Calculated properties

Task: estimate the rVV10 result for a nanosheet of WMo$_2$S$_6$ (Cm, #8) (2 layers).
Answer: orientationally averaged effective hole mass (harmonic average) 1.124 m₀

Task: estimate the TM result for HgZn$_4$SeTe$_4$ (R3m, #160) (remark: doubtful: the gap is so narrow that the bands may be inverted).
Answer: orientationally averaged effective hole mass (harmonic average) 0.135 m₀

Q: What does OFR2 give for ZrP$_2$O$_6$F$_2$ (P$\bar{3}$m1, #164) (remark: doubtful)?
A: The orientationally averaged effective hole mass (harmonic average) is 2.284 m₀.

Task: estimate the r2SCAN+D3(BJ) result for Bi$_6$SeS$_5$Te$_3$ (Cm, #8).
Answer: orientationally averaged effective hole mass (harmonic average) 0.504 m₀ and alloy formation enthalpy from the R3m parent compounds Bi$_2$Se$_2$Te and Bi$_2$S$_2$Te -2.151 meV per atom